Calculated properties

Crystal  Space group  Case  Theory  Remark  Result
triclinic Al₂AsSb  P1  point defect Si(As) (site 3 of 3), sublattice concentration 1/6  PET-OMat-S (machine-learned potential)  -  substitution energy 1.5 eV
trigonal Sn₅SiGe₆  P31m  -  PW91  doubtful: it includes the strain energy of another functional's geometry  energy of mixing from SiGe and SnGe in the P63mc structure 10.24 meV/atom
trigonal CdHgSSe  P3m1  (11-20) surface plane, 4.2 Å thick film  LDA  -  electron affinity 4.2 eV
SnGe  P63/mmc  -  GGA-PBEsol  -  density of states within about 0.2 eV of the Fermi level 0.495 states/eV per atom
In3Al3As2PBi3  Cm  -  PBE+D3  doubtful: it includes the strain energy of another functional's geometry  formation energy -0.1 eV/atom
monoclinic Mo₃Se₅Te  Cm  -  r2SCAN+D3(BJ)  -  volume 21 Å³/atom
MoS₂  -  2D form  GGA-PBEsol  -  electron affinity 4.3 eV
monoclinic HfTaZr₂Ti₄Si₈  Cm  -  GGA-PBEsol  -  density 6.412 g/cm³; mean distance to the nearest neighbour 2.506 Å; lattice constant a 10.18 Å; lattice constant b 7.380 Å; lattice constant c 8.309 Å; β of the conventional cell 127.4 °
monoclinic MgTiO₃  C2/m  -  r²SCAN  -  shortest distance between two atoms 1.757 Å
tetragonal In₂WO₆  P4₂/mnm  (001) surface plane, 4.8 Å thick film  GGA-PBE  -  electron affinity 4.3 eV
monoclinic InTeI  P2₁/c  2D form, layer count 2  PBE+D3(BJ)  -  cleavage energy 0.3 J/m2
cubic W₅Au₃  Im-3m  -  r²SCAN  -  formation energy 0.7 eV/atom
trigonal Si₂CGe  P3m1  point defect V(C)⁰, 36-atom cell, chemical potentials of the pure elements  PET-OMat-S (machine-learned potential)  -  formation energy -1.7 eV
monoclinic Ta₂WPtSi₂Ge₂  Pm  -  PET-OMat-S (machine-learned potential)  -  volume 16 Å³/atom
ferroelectric LiNbO3  R3c  (11-20) surface, 7.8 Å film  MACE-MPA-0+D3(BJ) (machine-learned potential)  -  surface energy 1.3 J/m2
Al3Ni2  -  (0001) film, about 10 Å thick  PW91  -  density of states within about 0.2 eV of the Fermi level 0.244 states/eV per atom
orthorhombic FeNiB₂  Amm2  (010) surface plane, 5.7 Å thick film  PET-OMat-S (machine-learned potential)  -  surface energy 2.8 J/m2
KCoMnAs2  I-4m2  -  GGA-PBEsol  -  formation energy -0.4 eV/atom
HgZnSSe  R3m  -  Stillinger-Weber (force field)  -  lowest optical phonon at the zone centre (negative if imaginary) 68.91 cm⁻¹
tetragonal CaCo₂As₂  I4/mmm  point defect V(Ca)⁰, 25-atom cell, chemical potentials of the pure elements  RPBE  doubtful: it includes the strain energy of another functional's geometry  formation energy 2.7 eV
CsBrF6  R-3  (11-20) surface, 8.0 Å film  HSE06@PBE  -  electron affinity 4.0 eV
monoclinic Pb₃Sn₂SeSTe₃  C2  -  GGA-PBE  -  calculated band gap 0.0 eV
tetragonal Ti₂NbN₃  I4/mmm  -  GGA-PBEsol  -  volume 10 Å³/atom
monoclinic InGaAlN₃  Cm  -  GGA-PBEsol  -  lattice constant a 5.667 Å; lattice constant b 9.814 Å; lattice constant c 5.328 Å; density 5.684 g/cm³; mean distance to the nearest neighbour 1.944 Å; β of the conventional cell 90.08 °
Cs2NaYF6  Fm-3m  S substituting for F, 8.33% S  GGA-PBEsol  -  net spin moment of the cell 1 μB; largest spin moment on one atom 0.445 μB
tetragonal TiCrN₂  P4/mmm  (110) surface plane, 8.3 Å thick film  GGA-PBE  -  density of states within about 0.2 eV of the Fermi level 0.344 states/eV per atom; spin polarisation near the Fermi level 16.71 %; largest spin moment on one atom 2.623 μB
monoclinic GeSi₂N₄  P2₁/m  point defect Ga(Si) (site 2 of 2), sublattice concentration 1/8  HSEsol  doubtful  net spin moment of the cell 0.500 μB; largest spin moment on one atom 0.302 μB
hexagonal MoSi₂  -  (0001) surface plane, 8.8 Å thick film  PET-OMat-S (machine-learned potential)  -  surface energy 1.7 J/m2
orthorhombic Al₃InPAs₂Sb  Amm2  point defect Sb(P)⁰, 32-atom cell, chemical potentials of the pure elements  r²SCAN  -  formation energy 1.1 eV
Mg2CaCl6  C2/m  sheet, 1 layer  r2SCAN+D3(BJ)  -  formation energy -2.3 eV/atom
HfSe₃  -  2D form  HSE  -  ionization potential 5.7 eV
monoclinic Fe₆CoNiB₈  C2  -  MACE-MPA-0 (machine-learned potential)  -  formation energy -0.3 eV/atom